Computed values

[r²SCAN+rVV10] a free-standing (001) film of 6 cation layers cut from monoclinic (P21/c) HfO2, 2×1 cell, bare, doped with 1 N for O and 1 F for O per 53 Å² cell, dopants in the middle layers (remark: not checked against measurements): minimum F–N distance = 3.74 Å, mean change of the bond vectors well away from the dopants = 0.02 Å